DFT results

compound & symmetry & system & functional & mean electron mass [electron masses] \\
\hline
Ga$_{4}$CaO$_{7}$ & No. 15 & uniaxial [010] strain of +0.5% & GLLB-SC & 0.42 \\